DFT results

Crystal, Symmetry, Case, Method, Computed band gap Eg [eV], experimental value
CdSc2S4 (cadmium scandium sulfide), "P-42m, #111", using the CdAl2S4 cell parameters, HSE03, 2.74, "unstrained CdSc2S4 (spinel, Fd-3m): optical gap = 2.3 eV (optical absorption)"
Na2ZnGeCl6, "R3, #146", -, DFT-r2SCAN, 4.09, -
CaMg3Se4 (calcium magnesium selenide), "Cm, #8", uniaxially strained by -2.4% along [010], DFT (LDA), 2.27, -
IrLiIn2 intermetallic, "Fm-3m, #225", -, M06-SX, 0.00, -
alpha-TiPt, -, -1% equibiaxial strain in (001), SCAN+rVV10, 0.00, -
SnSe, I4/m, -, DFT-HSE06, 1.30, "SnSe (orthorhombic distorted rock salt): band gap = 0.9 eV (300 K, indirect)"
double perovskite Ba2ScNbO6, Fm-3m, at 8 GPa, PBE0, 5.06, -
ZrOSe, "P4/nmm, #129", using the ZrOS cell parameters, MN15, 2.57, -
ZrTiSnSe6 (zirconium titanium tin selenide), "P3m1, #156", uniaxially strained by +0.5% along [0001], HSE06+D3, 0.71, -
ordered Sc0.75In0.25N, "Pm-3m, #221", uniaxially strained by -1% along [111], DFT-HSE06, 1.41, -
LaIr3Pt2 intermetallic, "P6/mmm, #191", using the LaIr3Ni2 cell parameters, MS-PBEl, 0.00, -
Nb6InSn intermetallic, "Pm-3, #200", "+2% [001] uniaxial strain, lateral dimensions fixed", DFT-r2SCAN, 0.00, -
Li3TaSSe3, "R3m, #160", -, DFT-HSE06, 3.67, -
barium yttrium oxide, "Cmcm, #63", -, HSEsol, 4.32, -
ordered Mg0.5Cd0.5Se, "Pmmn, #59", -, DFT-HSE06, 1.29, -
W5Cu, Cmmm, on the lattice of W5Ag, DFT-r2SCAN, 0.00, -